Simulation summary

## exchange reaction WF6(g) + Al(C2H5)3(g) → W(C2H5)F5(g) + Al(C2H5)2F(g)
ωB97M-V//ωB97X-D3(BJ) results
remark: not checked against measurements
H(TS) − H(separated reactants) at 298 K on the singlet (S = 0) surface: 21.3 kJ/mol

## amorphous InGaZnO4 of low density (5.53 g/cm³), Ga atom (neighbours O at 1.85, 1.89, 1.92 and 2.04 Å; H at 1.68 Å; nearest metal In at 2.98 Å; 1.68 Å from the defect) at an O vacancy holding one H (charge +1; as H on metal; the missing O was bonded to 3 In and 1 Ga; nearest metals Ga at 1.9 Å, In at 2.3 Å, In at 2.4 Å, In at 2.5 Å and In at 3.0 Å)
LAK ΔSCF on r2SCAN geometries results
remark: not checked against measurements; a learned potential made the glass; without the cell's charged background, about 0.2 eV higher per unit of positive charge
core-electron binding energy shift ΔCEBE of Ga 2p from the Ga mean in the defect-free film: -0.16 eV

## SiH3 adsorbed on bare α-Al2O3(0001), coverage 0.73 per nm², intact
r2SCAN+rVV10 results
remark: not checked against measurements; at best metastable, as a reacted form is lower in r2SCAN+rVV10
adsorption energy, negative when adsorption is favourable: -1.02 eV

## isolated slab with 8 metal-atom layers built from bulk P21/c HfO2 in the (110) orientation, 5 H2O(ads) per side per cell, cell area 38 Å²
LDA on r2SCAN+rVV10 geometries results
remark: not checked against measurements
total energy referenced to the bulk monoclinic (P21/c) crystal and isolated H2O molecules at T = 0 K: -443.2 meV per cation